tetragonal MgPt2In [I4/mmm, No. 139], (100) facet, d_slab = 10.4 Å by HSE06 (remark: doubtful: it includes the strain energy of another functional's geometry) => γ_surf 1.26 J/m2
Ta5W [Cmmm], (010) surface, 6.9 Å film by r2SCAN+SOC => γ_surf 2.67 J/m2
rhombohedral Cd3ZnS3Te [R3m, No. 160], (11-20) facet, d_slab = 8.3 Å by PBEsol => γ_surf 0.59 J/m2
orthorhombic HfTi5Ga6 [Immm, No. 71], (001) facet, d_slab = 6.0 Å by PBEsol => γ_surf 1.74 J/m2
SrAg3Ga2 [C2/m], (110) surface, 12.4 Å film by HSE06 (remark: doubtful: it includes the strain energy of another functional's geometry) => γ_surf 0.83 J/m2
Pd2Ni [C2/m], (001) surface, 11.6 Å film by r2SCAN (remark: doubtful: it includes the strain energy of another functional's geometry) => γ_surf 1.35 J/m2
tetragonal Y2Ge3N4O3 [P-42_1m, No. 113], (100) facet, d_slab = 11.7 Å by MACE-MPA-0 (machine-learned potential) => γ_surf 1.62 J/m2
rhombohedral KGdS2 [R-3m, No. 166], (11-20) facet, d_slab = 8.1 Å by HISS (remark: doubtful: it includes the strain energy of another functional's geometry) => γ_surf 0.74 J/m2
hexagonal Pd3In [P6_3/mmc, No. 194], (0001) facet, d_slab = 15.9 Å by HSE06 (remark: doubtful: it includes the strain energy of another functional's geometry) => γ_surf 1.21 J/m2
rhombohedral YNiCuZn [R3m, No. 160], (11-20) facet, d_slab = 4.1 Å by HSE06 (remark: doubtful: it includes the strain energy of another functional's geometry) => γ_surf 1.28 J/m2
orthorhombic Ti6WIr5 [Cmmm, No. 65], (010) facet, d_slab = 19.3 Å by PBEsol => γ_surf 2.17 J/m2
cubic WRh3 [Pm-3m, No. 221], (311) facet, d_slab = 10.4 Å by PET-OMAD-S (machine-learned potential) => γ_surf 2.83 J/m2